| Compound | Symmetry | Theory | Heat of formation [eV per atom] |
|---|---|---|---|
| Hf2TiPd9 | P4/mmm | r²SCAN | -0.80 |
| BiCoRhO6 | P312 | r2SCAN+U | -1.03 |